With BEEF-vdW, we obtain for a (110) film of Ag3CuAl2 (about 9 Å thick (on the ordered crystal's own axes), with Au for the outermost Ag) a computed Eg of 0.00 eV. Calculations on a (10-10) slab of rhombohedral LuNaO2 (R-3m, no. 166) (d_slab = 4.8 Å) with r²SCAN yield a γ_surf of 2.04 J m⁻². With DD-r2SCANH, we obtain for In8PoS7Se4 (P1) (middle pair) a computed largest eigenvalue gap in the neighborhood of the Fermi level of 2.875 eV and a computed energy gap between occupied and unoccupied states of 2.875 eV. With r2SCAN+D3(BJ), we obtain for VSnS4 (P2/c) a total magnetic moment per atom of 0.17 μB/atom.